Calculated properties

The (110) face of Pt2B (Pnnm) was studied in r²SCAN, where its vacuum work function equals 5.00 eV.
The (100) surface of Hf3Be2C4 (Pnnm) was studied in r²SCAN, where its vacuum work function equals 3.27 eV.
The (014) face of DyTaN2 (Pnma) was studied in r²SCAN, where its vacuum work function equals 3.50 eV.
Within r²SCAN, the (11-26) surface of Ni3C (R-3c) (no spin) is found to have a vacuum work function of 4.84 eV.
The (101) face of SnAs2 (Pnnm) was studied in r²SCAN, where its vacuum work function equals 4.79 eV.
Within r²SCAN, the (0001) face of Sc7B8O3 (R-3m) is found to have a vacuum work function of 4.28 eV.
The (103) face of Re5Al3 (P4/mmm) was studied in r²SCAN, where its vacuum work function equals 4.68 eV.
Within PBEsol, the (21-30) face of BaHg5 (P6/mmm) is found to have a vacuum work function of 3.71 eV.
Within r²SCAN, the (001) surface of TaPt3 (Pmmn) is found to have a vacuum work function of 5.24 eV.
The (101) face of PtGaS (P2_1/c) was studied in r²SCAN, where its vacuum work function equals 5.46 eV.
The (10-10) face of Re6IrB3 (P6_3mc) was studied in r²SCAN, where its vacuum work function equals 4.64 eV.
Within LDA, the (10-12) face of hexagonal U2Mo is found to have a vacuum work function of 4.06 eV.
Within r²SCAN, the (102) face of RaAu (Pnma) is found to have a vacuum work function of 2.42 eV.
Within PBEsol, the (100) face of Pd2AgHg (I4/mmm) is found to have a vacuum work function of 4.84 eV.
Within LDA, the (100) surface of TiNiSb (F-43m) (no spin) is found to have a vacuum work function of 4.39 eV.
The (110) face of TiTaB2 (Pmmm) was studied in r²SCAN, where its vacuum work function equals 4.25 eV.